Computed values

Crystal	Space group	Method	Result
KIn3Se3	No. 58	DFT-HSE06	theoretical electronic band gap 1.44 eV
CuBe2AlO4	No. 164	r2SCAN, quasi-harmonic to first order	direction-averaged linear expansion coefficient αL(300 K) computed with the r2SCAN functional 5.9 ×10⁻⁶ K⁻¹; average linear thermal expansion coefficient from 300 to 1000 K calculated with r2SCAN 8.5 ×10⁻⁶ K⁻¹; r2SCAN Grüneisen parameter γ at 300 K 1.14; constant-volume thermal pressure coefficient at 300 K from the r2SCAN functional 3.47 MPa/K